Calculations on a vanadium-on-titanium substitution in Al4 O8 Ti1 [C2/m, #12] with r²SCAN with HSE06 band edges yield a zero-phonon energy for hole capture at a centre of charge 0 of 2.10 eV, a lattice reorganization energy λ (h⁺ capture, initial q = 0) of 0.97 eV, a ⟨ħω⟩ (h⁺ capture, initial q = 0) of 86 meV, a lower-bound estimate of the Huang–Rhys parameter S for hole trapping in charge state 0 of 11.3, a classical barrier for nonradiative hole capture in charge state 0 of 0.33 eV and an emission maximum assuming radiative hole capture by a center of charge 0 of 1.13 eV.

Calculations on Au1 Y2 Zn5 [Cmcm, #63] with r2SCAN yield a principal component of the electric field gradient at the gold site of 25.7 ×10²¹ V/m², an asymmetry parameter η of the Au EFG tensor of 0.17, an absolute value of the nuclear quadrupole coupling constant of gold of 340 MHz and a highest zero-field quadrupole resonance frequency of the Au nuclei of 171 MHz.

With r²SCAN+rVV10, we obtain for sulfur(VI) oxide [P21/c, #14] (for T = 300 K) a lattice component of thermal conductivity (κ_l) of 2.8 W/(m K), a κ_L (isotopically pure) of 2.8 W/(m K), a polycrystalline lattice thermal conductivity (100 nm grain size) of 2.6 W/(m K), a lattice contribution to the thermal diffusivity of 1.4 mm²/s and an anharmonic phonon linewidth as a percentage of phonon frequency (weighted by heat capacity) of 2.0.

Calculations on VCo5Pt6 [Immm] with r2SCAN yield a principal component of the electric field gradient at the vanadium site of -0.38 ×10²¹ V/m², an asymmetry parameter η of the V EFG tensor of 0.91, an absolute value of the nuclear quadrupole coupling constant of vanadium of 0.472 MHz and a highest zero-field quadrupole resonance frequency of the V nuclei of 0.092 MHz.

Calculations on the Re(0001)–SiO2(111) (α-cristobalite structure) interface with r²SCAN+rVV10 with HSE06 band edges yield a Schottky barrier Φ_n of 2.96 eV.

With r²SCAN+SOC, we obtain for Fe1 Ni1 Sc1 Zr1 [P4mm, #99] a magnetocrystalline anisotropy K of -0.19 MJ/m³ and a magnetocrystalline anisotropy (MCA) of -0.077 meV per magnetic atom.

With r2SCAN, we obtain for Mo1 Pt3 Rh4 [I4/mmm, #139] a principal component of the electric field gradient at the molybdenum site of -0.15 ×10²¹ V/m², an absolute value of the nuclear quadrupole coupling constant of molybdenum of 0.082 MHz, a highest zero-field quadrupole resonance frequency of the Mo nuclei of 0.025 MHz and an asymmetry parameter η of the Rh EFG tensor of 0.36.

Calculations on Mg2 Pt1 Zn1 [Pmmn, #59] with r2SCAN yield a principal component of the electric field gradient at the platinum site of 6.33 ×10²¹ V/m² and an asymmetry parameter η of the Pt EFG tensor of 0.28.

With r²SCAN+SOC, we obtain for Co1 Cu1 Ga2 Ir2 Ti2 [P-4m2, #115] a magnetocrystalline anisotropy K of -0.30 MJ/m³ and a magnetocrystalline anisotropy (MCA) of -0.20 meV per magnetic atom.

Calculations on K2B12H12 [Fm-3] (at 600 K) with r2SCAN yield an ω at 50% κ_ph accumulation (100 nm grains) of 46 cm^-1.

Calculations on holes in the valence band of La4 O9 Sr3 [Cc, #9] with HSE06+SOC yield a maximum power factor divided by relaxation time at 600 K of 12 ×10¹⁰ W/(m K² s) and a maximum power factor divided by relaxation time at 900 K of 14 ×10¹⁰ W/(m K² s).

Calculations on Nb on Sn's site in CdSnSbP [Cc] with HSE06 yield a (+1/0) donor level above the valence band of 0.03 eV and a (+1/0) donor level below the conduction band of 0.56 eV.